Computed values

According to r²SCAN+rVV10, Cs4NaIn2TaS8 in P42/nmc has a density of 4.25 g/cm³, an energy above competing phases of 68 meV/atom and a cohesive energy of 3.95 eV/atom. According to r²SCAN, the (13-3) surface of Cu2SiSe2S in Cc (remark: may be polar) has a surface energy of 0.37 J/m2.